Calculated properties

| crystal | space group | functional | result |
|---|---|---|---|
| Y2AgGa2 | P4/mbm | r2SCAN | atomic volume 22.0 Å³/atom |
| Bi1 Mo2 S2 | P2_1/m, no. 11 | r2SCAN | average net Bader charge per Bi atom -0.27 e; average net Bader charge per Mo atom 0.91 e; average net Bader charge per S atom -0.77 e |